Simulation summary

1. CaAsO₂Cl (P2₁/m): PBEsol+D3(BJ) enthalpy of formation -2.13 eV/atom
2. Te₂AsPI₂ (Pm): LDA+SOC (remark: doubtful: it includes the strain energy of another functional's geometry) mixing enthalpy with respect to P3m1 TeAsI and P3m1 TePI 2.432 meV per atom
3. Sc₂RuZn₂ (I4/mmm): PBEsol average volume per atom 16.5 Å^3/atom
4. Au₃In (I4/mmm): PBEsol enthalpy of formation -0.13 eV/atom
5. CoGa₂Se₄ (I4̄2m), biaxially strained by -0.75% in the (001) plane: HSE06 theoretical E_gap 2.35 eV
6. SrAl2C2 (P-3m1): TASK hole effective mass mh* harmonically averaged over directions 0.474 mₑ
7. ScTiS (P4/nmm): PBEsol+SOC theoretical E_gap 0.00 eV
8. NbNiSn (F4̄3m), under 1.5 GPa: PBEsol average volume per atom 17.2 Å^3/atom